harmonic phonons in HSE06 (as a correction to r2SCAN's, with PBEsol+U's Born charges) run on VO (Pmmn) finished: one-dimensional root-mean-square displacement of vanadium at 298 K (HSE06) = 0.059 angstrom, HSE06 V-projected mean phonon frequency = 260 cm⁻¹
harmonic phonons in HSE06 (with PBEsol+U's Born charges) run on Al4V2O9 (P-3c1) finished: one-dimensional root-mean-square displacement of vanadium at 298 K (HSE06) = 0.055 angstrom, HSE06 V-projected mean phonon frequency = 317 cm⁻¹